formula & space group & case & theory & remark & energy of cleavage [J m-2] \\
\hline
HfPtS$_{3}$Se & Pm, #6 & isolated sheet, 1L & PET-OMAD-S+D3(BJ) (machine-learned potential) & - & 0.71 \\
SnAsSe3 & P63mc & sheet, 3 layers & r2SCAN+D3(BJ) & - & 0.36 \\
RuSe$_{2}$ & C2/m, #12 & isolated sheet, N = 3 layers & rVV10 & - & 0.53 \\
ZrSeTe & P63mc & sheet, 3 layers & r2SCAN+D3(BJ) & - & 0.34 \\
ClH$_{2}$La & R$\bar{3}$m, #166 & isolated sheet, 1L & HSE06+D3 & - & 0.17 \\
In6TeS3Se2 & Cm & sheet, 2 layers & r2SCAN+D3(BJ) & - & 0.26 \\
1T-PtSe$_{2}$ & - & isolated sheet, N = 4 layers & rev-vdW-DF2 & doubtful & 0.46 \\
Ag2BrI & P63mc & sheet, 1 layer & PET-OMAD-S+D3(BJ) (machine-learned potential) & - & 0.44 \\
SnTaVS6 & Cm & sheet, 2 layers & r2SCAN+D3(BJ) & - & 0.38 \\
I$_{2}$S$_{2}$Zr & P$\bar{1}$, #2 & isolated sheet, 1L & r2SCAN+D3(BJ) & - & 0.21 \\
MoNbSe$_{3}$Te & Pmn2$_{1}$, #31 & isolated sheet, N = 2 layers & rVV10 & - & 0.51 \\
AsP & P2$_{1}$/m, #11 & isolated sheet, N = 3 layers & rVV10 & - & 0.40 \\